Q: What does PET-OMAD-S (machine-learned potential) give for rhombohedral In₃AlP₄ (space group No. 160)?
A: The formation energy is -0.3 eV per atom.

Q: What does PET-MAD-S 1.6 (machine-learned potential) give for aluminum antimonide?
A: The formation energy is -0.3 eV per atom.
Experimentally, AlSb (F-43m) has a formation enthalpy of -50.2 kJ/mol (zincblende, 300 K).

Task: estimate the PBEsol result for tetragonal NaTi₂CP (space group No. 99).
Answer: formation energy -0.4 eV per atom

Q: What does MACE-MPA-0 (machine-learned potential) give for Cs4BiVCl12 (space group P-3m1)?
A: The formation energy is -1.6 eV per atom.